Calculated properties

* chromous oxide in P42/mmc: GGA-PBEsol (remark: not the ground state) net spin moment 1.57 μB per atom
* FeCo2Ge in P4/mmm, -0.8% biaxial strain in the (001) plane: GGA-PBEsol cell volume per atom 11.3 Å³ per atom
* CdHgTiSe4 in I-4: PBEsol+DMFT largest long-lived d-shell local moment in the paramagnetic state 0.000 μB, instantaneous d-shell moment (maximum over sites) 1.485 μB
* Mn3NP in Cmcm: r²SCAN net spin moment 1.66 μB per atom
* Cu2SnSb in P-6m2: AM05 (remark: doubtful) average Fermi velocity 8.533 10⁵ m/s
* Nb4AlSn in I422: r²SCAN+SOC density of electronic states g(E) within roughly 0.2 eV on either side of the Fermi level 0.840 states/eV per atom
* Cs2FeF5 in P4/mmm: r²SCAN largest atomic spin magnetic moment 4.225 μB
* VHf2SSe5 in Cm: rev-vdW-DF2 enthalpy of formation -1.15 eV per atom
* ordered Mg0.5Zn0.5S in P3m1: GW (G₀W₀@HSE06) theoretical smallest valence-to-conduction band gap at the same k-point 4.495 eV
* dimanganese phosphide in I4/mcm: WC density of electronic states g(E) within roughly 0.2 eV on either side of the Fermi level 1.158 states/eV per atom
* Au2Ge in Fm-3m, fixed Au2Si cell: WC density of electronic states g(E) within roughly 0.2 eV on either side of the Fermi level 0.373 states/eV per atom, average Fermi velocity 10.91 10⁵ m/s
* bismuthinite (bismuth sulphide), +3% biaxial strain in (100), no Poisson relaxation: PET-OMAD-S+D3(BJ) (machine-learned potential) strain energy E_s 14.79 meV per atom, direction-averaged in-plane stress σ_ip (positive for tension) 3.206 GPa
* FeCo2Ga4 in I4/mmm, under biaxial strain of +2.4% in the (001) plane: PET-OMat-S (machine-learned potential) strain energy E_s 9.621 meV per atom, direction-averaged in-plane stress σ_ip (positive for tension) 4.829 GPa
* ZrTiSe2S2 in P2/m: r²SCAN+D3(BJ) theoretical bandgap 0.33 eV
* Y4BiSb3 in Cmmm: r²SCAN theoretical density 6.360 g/cm^3, mean distance to the closest neighbouring atom 3.109 Å, unit-cell parameter a 8.826 Å, lattice parameter b 12.48 Å, lattice constant c 4.409 Å, Bi-site bond length averaged over the 6 nearest neighbours 3.139 Å
* Ni8CuAg in P4/m, on the lattice of Pt8CuAg: HSE theoretical bandgap 0.00 eV
* LaCaPS in R-3m: HSE theoretical smallest valence-to-conduction band gap at the same k-point 2.660 eV
* Zr3Pd4In2 in P-3m1, at 6 GPa: HISS cell volume per atom 17.5 Å³ per atom
* Pb6SSe4Te in P3m1, +2.4% biaxial strain in the (0001) plane: HSE cell volume per atom 30.4 Å³ per atom
* WSn2S6 in C2/m, uniaxial strain ε = +2% along [010]: MS-B86bl density of electronic states g(E) within roughly 0.2 eV on either side of the Fermi level 0.473 states/eV per atom
* Mg2Cd2S2TeSe in P4/mmm: PET-MAD-S 1.6 (machine-learned potential) softest optical mode frequency at q = 0 (negative if unstable) -74.45 cm^-1
* Sr3Fe2O4Cl2 in I4/mmm: DFT-LDA net spin moment 0.60 μB per atom
* HfNi4Au in F-43m: r²SCAN density of electronic states g(E) within roughly 0.2 eV on either side of the Fermi level 0.597 states/eV per atom, Hill shear modulus 98.34 GPa, Hill-averaged Young's modulus 255.4 GPa, elastic tensor component C11 327.6 GPa, elastic tensor component C12 153.3 GPa, elastic tensor component C44 106.6 GPa
* Ti5C4O in R-3m: r²SCAN theoretical bandgap 0.00 eV
* WRu4Co3 in Cmm2, under an applied pressure of 1.5 GPa: GGA-PBEsol theoretical bandgap 0.00 eV
* tantalum digermanide in Pnma, uniaxial strain ε = +1.5% along [100]: HSE theoretical bandgap 0.00 eV [experiment: unstrained TaGe2 (C40, P6222): band gap 0 eV (a metal, no gap)]
* In3Ga2Sb5 in C2/m: r²SCAN unit-cell parameter a 14.08 Å, lattice parameter b 4.184 Å, lattice constant c 10.31 Å, theoretical density 6.879 g/cm^3, mean distance to the closest neighbouring atom 2.927 Å, conventional unit cell angle β 119.7 degrees
* LiCd2GaS4 in I-4, +1.5% biaxial strain in the (001) plane: GGA-PBEsol directional harmonic mean hole mass ⟨1/m_h*⟩⁻¹ 0.501 m_0, strain energy E_s 1.665 meV per atom, direction-averaged in-plane stress σ_ip (positive for tension) 0.844 GPa
* AuSnSb in C2: WC density of electronic states g(E) within roughly 0.2 eV on either side of the Fermi level 0.102 states/eV per atom
* LuI3 in P63/m, +5.4% shear strain between [0001] and [11-20]: HSE06+D3 theoretical bandgap 3.35 eV [experiment: unstrained LuI3 (R-3): band gap 4.2 eV]
* Al3Sc2In2N7 in I4/mmm, under biaxial strain of +1.5% in the (001) plane: B1WC theoretical bandgap 1.79 eV
* HgAlSbSe in R3m: PET-OMat-S (machine-learned potential) (remark: without LO-TO splitting) highest optical phonon frequency at Γ 334 cm^-1